DFT results

formula, symmetry, case, method, remark, result
NiCo6Pt, No. 187, -, GGA-PBEsol, -, lowest zone-center optical phonon frequency (negative if imaginary) 108.7 cm^-1
CaIrRhO6, No. 162, on the lattice of SrIrRhO6, SOGGA, -, net spin moment 0.23 μB per atom
Li2TeCl6, No. 163, -, HSE06+D3(BJ), doubtful: it includes the strain energy of another functional's geometry, ΔH_f -1.28 eV/atom
orthorhombic molybdenum digermanide, -, -, r2SCAN+D3(BJ), -, ΔH_f -0.18 eV/atom